Simulation summary

According to r2SCAN meta-GGA, Ta₂LaO₅N (P2₁, #4) has a per-atom electron population of the occupied O(2p) states of 4.9, a VBM-referenced center of mass of the occupied O 2p partial DOS of -3.17 eV, a per-atom electron population of the occupied N(2p) states of 4.1 and a VBM-referenced center of mass of the occupied N 2p partial DOS of -1.52 eV.

According to r2SCAN+rVV10, potassium cerium uranium sulfide (K₃CeU₃S₈) (R3̄m, #166) has a per-atom electron population of the occupied K(3p) states of 6.0, an occupied K 3p band centre relative to EF of -14.93 eV, a per-atom electron population of the occupied Ce(5d) states of 1.8, a per-atom electron population of the occupied Ce(4f) states of 1.2, an occupied Ce 4f band centre relative to EF of -0.66 eV and a per-atom electron population of the occupied U(6d) states of 2.1.

At the r2SCAN meta-GGA level, ThTc2Si2 (I4/mmm) shows a per-atom electron population of the occupied Th(6d) states of 2.7, an occupied Th 6d band centre relative to EF of -2.76 eV, a per-atom electron population of the occupied Th(5f) states of 0.5, an occupied Th 5f band centre relative to EF of -1.75 eV, a per-atom electron population of the occupied Tc(4d) states of 6.3 and an occupied Tc 4d band centre relative to EF of -2.04 eV.

At the r2SCAN+rVV10 level, C₁₀H₁₈P₂Sn (C2/c, #15) shows a per-atom electron population of the occupied P(3p) states of 3.1, a VBM-referenced center of mass of the occupied P 3p partial DOS of -2.74 eV, a per-atom electron population of the occupied H(1s) states of 0.6 and a VBM-referenced center of mass of the occupied H 1s partial DOS of -5.00 eV.

According to r2SCAN meta-GGA, titanium tantalum tin carbide (Ti₄Ta₂Sn₃C₃) (C2/c, #15) has a per-atom electron population of the occupied Ti(3d) states of 2.9, an occupied Ti 3d band centre relative to EF of -2.68 eV, a per-atom electron population of the occupied Ta(5d) states of 4.0, an occupied Ta 5d band centre relative to EF of -3.51 eV, a per-atom electron population of the occupied Sn(5s) states of 1.4 and an occupied Sn 5s band centre relative to EF of -8.08 eV.

According to r2SCAN meta-GGA, InLa₂SbO₇ (Imma, #74) has a per-atom electron population of the occupied La(5d) states of 1.1, a VBM-referenced center of mass of the occupied La 5d partial DOS of -2.56 eV, a per-atom electron population of the occupied La(4f) states of 0.2, a VBM-referenced center of mass of the occupied La 4f partial DOS of -1.68 eV, a per-atom electron population of the occupied In(5s) states of 0.5 and a VBM-referenced center of mass of the occupied In 5s partial DOS of -4.57 eV.

According to r2SCAN meta-GGA, the Sr-Ir-Cu-Ga compound Sr₂IrCu₃Ga₄ (P4̄m2, #115) has a per-atom electron population of the occupied Ga(4p) states of 2.5 and an occupied Ga 4p band centre relative to EF of -2.65 eV.

At the r2SCAN meta-GGA level, Ag₃ClF₄ (Cc, #9) shows a per-atom electron population of the occupied Ag(4d) states of 9.5, a VBM-referenced center of mass of the occupied Ag 4d partial DOS of -2.53 eV, a per-atom electron population of the occupied Cl(3p) states of 5.5, a VBM-referenced center of mass of the occupied Cl 3p partial DOS of -3.25 eV, a per-atom electron population of the occupied F(2p) states of 5.7 and a VBM-referenced center of mass of the occupied F 2p partial DOS of -3.94 eV.

According to r2SCAN+rVV10, lanthanum yttrium arsenide (LaY₂As₃) (Immm, #71) has a per-atom electron population of the occupied La(5d) states of 2.0, a per-atom electron population of the occupied La(4f) states of 0.2, an occupied La 4f band centre relative to EF of -1.44 eV, a per-atom electron population of the occupied Y(4d) states of 1.9, a per-atom electron population of the occupied As(4s) states of 1.5 and an occupied As 4s band centre relative to EF of -10.03 eV.

At the r2SCAN meta-GGA level, ordered RhGa₀.₈Al₀.₂ (P4/mmm, #123) shows a per-atom electron population of the occupied Rh(4d) states of 8.4, an occupied Rh 4d band centre relative to EF of -3.36 eV, a per-atom electron population of the occupied Ga(4s) states of 1.0, an occupied Ga 4s band centre relative to EF of -8.37 eV, a per-atom electron population of the occupied Ga(4p) states of 2.0 and an occupied Ga 4p band centre relative to EF of -5.01 eV.

At the r2SCAN meta-GGA level, copper nickel selenide (Cu₂Ni₃Se₈) (C2/m, #12) shows a per-atom electron population of the occupied Cu(3d) states of 9.6, an occupied Cu 3d band centre relative to EF of -2.99 eV, a per-atom electron population of the occupied Ni(3d) states of 8.6, an occupied Ni 3d band centre relative to EF of -2.73 eV, a per-atom electron population of the occupied Se(4p) states of 4.4 and an occupied Se 4p band centre relative to EF of -3.80 eV.

At the r2SCAN meta-GGA level, thallium barium chromium oxide (Tl₂BaCr₂O₈) (R3̄m, #166) shows a per-atom electron population of the occupied Tl(6s) states of 1.8, a VBM-referenced center of mass of the occupied Tl 6s partial DOS of -2.28 eV, a per-atom electron population of the occupied Tl(6p) states of 0.5, a VBM-referenced center of mass of the occupied Tl 6p partial DOS of -3.32 eV, a per-atom electron population of the occupied Ba(5p) states of 5.9 and a VBM-referenced center of mass of the occupied Ba 5p partial DOS of -10.47 eV.

According to r2SCAN meta-GGA, Li3LaY2Se6 (C2/m) has a per-atom electron population of the occupied La(5d) states of 1.8, a per-atom electron population of the occupied La(4f) states of 0.2, a VBM-referenced center of mass of the occupied La 4f partial DOS of -1.10 eV, a per-atom electron population of the occupied Y(4d) states of 1.8, a per-atom electron population of the occupied Se(4p) states of 4.9 and a VBM-referenced center of mass of the occupied Se 4p partial DOS of -1.71 eV.

According to r2SCAN meta-GGA, the Ba-Au-Ga compound Ba₂Au₃Ga (Fmmm, #69) has a per-atom electron population of the occupied Ba(5p) states of 6.0, an occupied Ba 5p band centre relative to EF of -13.85 eV, a per-atom electron population of the occupied Au(5d) states of 9.8, an occupied Au 5d band centre relative to EF of -4.52 eV, a per-atom electron population of the occupied Ga(4s) states of 1.6 and an occupied Ga 4s band centre relative to EF of -6.12 eV.

At the r2SCAN+rVV10 level, C₁₀H₁₂N₂O₅ (P2₁, #4) shows a per-atom electron population of the occupied N(2p) states of 3.5 and a VBM-referenced center of mass of the occupied N 2p partial DOS of -5.65 eV.

According to r2SCAN+rVV10, NaTlAg2Te2 (P-3m1) has a per-atom electron population of the occupied Tl(6s) states of 2.0, a VBM-referenced center of mass of the occupied Tl 6s partial DOS of -5.04 eV, a per-atom electron population of the occupied Tl(6p) states of 1.2, a per-atom electron population of the occupied Ag(4d) states of 9.9, a VBM-referenced center of mass of the occupied Ag 4d partial DOS of -4.29 eV and a per-atom electron population of the occupied Te(5s) states of 1.8.